First-principles data

hydroxylated m-HfO2(-111) (2.3 nm⁻² terminal OH, 2.3 nm⁻² bridging OH) with 0.8 nm⁻² adsorbed HCl, surface unit cell of 1.31 nm²
functional: rev-vdW-DF2//r2SCAN+rVV10
vacuum level shift relative to the unmodified surface, referenced to the electrostatic potential deep in the slab: 0.23 eV

Si(111), H-capped at every top Si atom, with F in place of 5.2 H per nm², surface unit cell of 1.15 nm²
functional: r2SCAN+rVV10
remark: this method missed its lab check on level shifts
vacuum level shift relative to the unmodified surface, referenced to the electrostatic potential deep in the slab: 1.25 eV